DFT results

Calculations on nickel monoaluminide [Pm-3m] ((111) equi-biaxial tensile straining with free Poisson relaxation perpendicular to the plane) with r2SCAN (remark: past the first instability in r2SCAN) yield a minimum acoustic tensor eigenvalue ρv² under 10% biaxial strain of 12.6 GPa and a minimum acoustic tensor eigenvalue ρv² under 16% biaxial strain of -4.1 GPa.

Calculations on the reaction C4H12NOSi* + H* → C4H13NOSi at a full inhibitor layer of bis(dimethylamino)dimethylsilane (bound by SiMe2(NMe2)2 + H* → SiC4H12N* + C2H7N; 2.1 per nm²) on a-SiO2 slab with 4.1 surface OH per nm² (cell footprint 1.45 nm²) with transition-state theory on HSE06-D3(BJ)//r²SCAN+rVV10 (remark: r2SCAN+rVV10 missed its lab check on layers' densities and losses; one patch of a glass that a learned potential made; the adsorbed product is no minimum; the slab has a lower form) yield an Arrhenius activation energy for desorption of the gaseous product at 250 °C of 0.56 eV and a log10 of the desorption rate constant of the gaseous product in s⁻¹ at 250 °C of 12.5.

With LAK on r²SCAN geometries, we obtain for an O atom (bonded to 2 In, 1 Ga and 1 Zn; to 2 In and 2 Zn without the defect; 2.20 Å from the defect) at an O vacancy (charge 0; the missing O was bonded to 2 In and 1 Ga; nearest metals In at 1.7 Å, In at 1.8 Å, Ga at 2.2 Å, Ga at 2.9 Å and In at 3.4 Å) in reduced-density amorphous InGaZnO4 (ρ = 5.24 g cm⁻³) (remark: such values missed their lab check; a learned potential made the glass) a ¹⁷O quadrupole coupling C_Q (eQV_zz/h) of -2.38 MHz.

Calculations on RuH(PF2)2(PF3) adsorbed on Ru(0001) with RPBE//rev-vdW-DF2 (remark: the same calculation in rev-vdW-DF2 missed its lab check) yield an energy of formation from Ru(s), HF(g), PH3(g) and H2(g) of -5.60 eV.

Calculations on one NH3 molecule in amorphous porous organosilicate (SiCOH) with a 2:3 molar ratio of methyl groups to silicon (Si27C18O45H54 structural model) (energetically preferred site in one glass model, centered 2.67 Å from the nearest atom of the unperturbed network, closest approach H–H at 2.64 Å, guest at rest) with r²SCAN+rVV10 (remark: the glass is a bond-switching model) yield a harmonic wavenumber ν̃ of the highest-frequency guest mode in a rigid glass matrix of 3560 cm⁻¹, a 2nd highest harmonic frequency from the guest-only partial Hessian of 3540 cm⁻¹, a 3rd highest harmonic frequency from the guest-only partial Hessian of 3430 cm⁻¹, a guest harm. vib. freq. (4th highest, glass fixed) of 1650 cm⁻¹, a guest harm. vib. freq. (5th highest, glass fixed) of 1640 cm⁻¹ and a guest harm. vib. freq. (6th highest, glass fixed) of 1050 cm⁻¹.

Calculations on the elementary step AlH(CH3)2* → AlH(CH3)* + CH3* on RhAl(110) with mixed Al/Rh termination with r²SCAN+rVV10//rev-vdW-DF2 (remark: the same calculation in rev-vdW-DF2 missed its lab check; only an estimate, as no saddle converged) yield an apparent activation energy relative to the gas-phase reactant of -2.58 eV.

With HSE06 on r²SCAN geometries, we obtain for an extra Be atom in hydrogenated amorphous silicon carbonitride (SiCN:H) with 39% H (charge +1, Fermi level at mid-gap, mean over cells' lowest sites) (remark: not checked against measurements; the glass is a bond-switching model; charge or spin leaves the guest in some cells) a dissolution energy with respect to a free Be atom of -2.47 eV.

Calculations on gas-phase SnF(OH)2 fragmenting into Sn(OH)2 and atomic fluorine with r²SCAN-D4//ωB97X-D3(BJ) (remark: not checked against measurements) yield a bond dissociation energy (BDE) at 0 K of 3.08 eV.

Calculations on C2H2* → 2 CH* on B-precovered Rh(111) (23.8 B/nm²) (1.01 nm² of surface per periodic cell) with rev-vdW-DF2 (remark: this method missed its lab check on clean surfaces' barriers; the surface itself rearranges; the layer rearranges into a lower form than its reference; the layer has a lower arrangement that the search missed; counts from the reactant's rearranged layer; the top may be too high, as its layer is in a higher form than the reactant's) yield an activation energy (E_a) relative to the adsorbed reactant state of 1.04 eV and an E_a of the reverse step, with the products adsorbed apart as the reference of 1.30 eV.

With HSE06, we obtain for a vacant O site with 2 of the surrounding O atoms replaced by 2 N near the SiO2/InGaZnO4 interface (both amorphous, model 2) (depth in a-InGaZnO4 = 1.3 Å, relative to interface 2) (remark: one site in one model) a net spin magnetic moment in charge state +2 of 2 Bohr magnetons and a highest Hirshfeld atomic spin density, on N, q = +2 of 0.83 Bohr magnetons.

With a collision-limit estimate on ωB97M(2)//PBE0-D3(BJ), we obtain for the gas-phase reaction Hf(OEt)4 → Hf(OEt)3 + OEt (remark: not checked against measurements) a log10(k∞,max/s⁻¹) at 200 °C of -34.0, a log10(k∞,max/s⁻¹) at 300 °C of -24.5 and a log10(k∞,max/s⁻¹) at 400 °C of -17.8.

Calculations on the aqueous equilibrium [Ni(H2O)6]²⁺ + C2H6O7P2²⁻ ⇌ [Ni(C2H6O7P2)(H2O)4] + 2 H2O (ligand, in any protonation state: 1-hydroxyethane-1,1-diphosphonate) with LC-ωPBE-D3(BJ)/SMD//B3LYP-D4 with no outer waters (remark: the same calculation in ωB97M-V/SMD missed its lab check; the method's mean absolute error on like measurements is 8.8 log units) yield a base-10 logarithm of the binding constant K at 25 °C of 16.2.

With rev-vdW-DF2//r²SCAN+rVV10, we obtain for the reaction HfCp(OMe)3 → Hf(C5H5)(OMe)2* + OMe* (with one of the surface's OH pulled off it and onto the Hf; HfCp(OMe)3 = (cyclopentadienyl)trimethoxohafnium) on hydroxylated m-ZrO2(-111) slab carrying 4.5 bridging OH per nm² (cell footprint 1.33 nm²) (remark: r2SCAN+rVV10 missed its lab check on barriers; includes a rearrangement of the surface) a barrier height measured from the adsorbed state of 1.15 eV.

With r²SCAN with semicore states, we obtain for an O atom (bonded to 1 In and 3 Zn at 1.98 to 2.13 Å) in amorphous In-Zn oxide (In:Zn = 1:3) (defect-free, quenched sample 2) (remark: such values missed their lab check; a learned potential made the glass) a ¹⁷O quadrupole coupling C_Q (eQV_zz/h) of -1.47 MHz.

With r²SCAN-D4//ωB97X-D3(BJ), we obtain for gaseous MoHF3⁻ (quartet, anion of: trifluorohydridomolybdenum) a relative electronic energy of the doublet state (quartet = 0) of 0.44 eV.

With binary-encounter-Bethe (BEB) theory on Hartree-Fock orbitals with an ωB97M-V threshold, we obtain for gaseous GaCl2(NEt2) (name: dichloro(diethylamido)gallium) (remark: not checked against measurements) a peak value of the total electron ionisation cross-section Q_ion of 20.9 Å² and an electron energy at the ionization cross section maximum of 76 eV.